Computed values

When a C atom (bonded to H, 2 C and Hf; one of 8 alike) of intact adsorbed Hf(MeCp)2Me(OMe) on dried amorphous SiO2, with strained, exposed Si and 1.4 free OH per nm² (coverage 0.69 per nm²) is calculated with r2SCAN ΔSCF on r2SCAN+rVV10 geometries (remark: its lab check passed, but had no case like this; one small patch, and a learned potential made the glass; the surface is metastable, as it has a lower form), the core-level C 1s binding energy (from the vacuum level of the adsorbate-free surface, calibrated to one measured line) is 289.72 eV.